Simulation summary

According to GGA-PBEsol, CoB2O4 (C2/c) (spins up-up-down-down) has an average nearest-neighbor distance of 1.543 Å.
According to vdW-DF-cx, tetragonal Mg₄Pt₃Cd (P4/mmm, tetragonal) (remark: doubtful: it includes the strain energy of another functional's geometry) has an E_f of -0.66 eV per atom.
At the HSE level, rhombohedral HgInN₃O₆ (R3, rhombohedral) (remark: doubtful) shows a harmonic mean of the directional hole effective masses of 1.374 m_e.
At the MACE-MPA-0 (machine-learned potential) level, rhombohedral CaPb₂ (R3̄m, rhombohedral) shows an incompressibility of 28 GPa.
At the rev-vdW-DF2 level, AgAuCl4 (C2/m) (+1.5% uniaxial strain along [001]) shows a strain energy of 0.445 meV/atom and a σ (uniaxial, tension positive) of 0.383 GPa.
According to GGA-PBEsol, Mn3Si (Pm-3m) (on the lattice of Mn3Ge) has an incompressibility of 188 GPa.
According to MACE-MPA-0 (machine-learned potential), Co3Pd (Imm2) (remark: without LO-TO splitting) has a top zone-centre optical mode of 246 cm⁻¹.
According to HSE, rhombohedral PtCo₃Ni (R3m, rhombohedral) (-1.5% uniaxial strain along [010]) (remark: doubtful: the cell isn't fully relaxed) has a computed energy gap of 0.00 eV.